Q: What does harmonic transition-state theory on r2SCAN+rVV10//rev-vdW-DF2 give for CH3CH(CH2)NC(CH2)NCH(CH3)CH3* → CH3CH(CH3)NC(CH2)NCH(CH2)CH2* + H* on the Ni/Si-terminated NiSi(010) surface (lattice parameters b < a < c) (remark: the same calculation in rev-vdW-DF2 missed its lab check on barriers)?
A: The log10 of the site-normalized backward rate constant in s⁻¹ at unit coverages, 300 °C is 6.5.

Task: estimate the r2SCAN+rVV10 result for the etch step (*Ge)GeH3 + *Ge-H → *Ge + *Ge + GeH4(g) (GeH4 leaving, with a neighbour's H; once the site has reacted with 2 H2) on Ge(111) with a single hydrogen atom chemisorbed on each first-layer germanium atom (1.25 nm² slab model) (remark: this method missed its lab check on desorption; may include the relief of strain in an etched pit).
Answer: reaction energy to separated products 1.03 eV and energy required to desorb the volatile reaction product 0.20 eV

Q: What does DFT (r2SCAN) give for Mn migration by the vacancy mechanism in NbN (space group P-6m2) (on Nb's site, paired with a vacancy of Nb)?
A: The manganese Bader net charge in the minimum-energy state is 1.07 e, the m_Mn, lowest-energy state is 3.61 Bohr magnetons, the relaxation volume in the lowest-energy state is -6.6 Å^3, the shortest Mn–N interatomic distance in the most stable configuration is 2.25 Å and the shortest Mn–Nb interatomic distance in the most stable configuration is 2.81 Å.

Task: estimate the DFT (r2SCAN) result for C on N's site with added H near the interface of pseudomorphic Al0.25Ga0.75N on GaN(0001) (3.6 Å into the Al0.25Ga0.75N from interface 1, the Ga face, (0001), of GaN against Al0.25Ga0.75N) (remark: one site in one model; not checked against measurements).
Answer: ΔE(passivation) with H2 molecules as the source or sink of atoms, for ε_F at midgap in GaN (negative values exothermic) -0.28 eV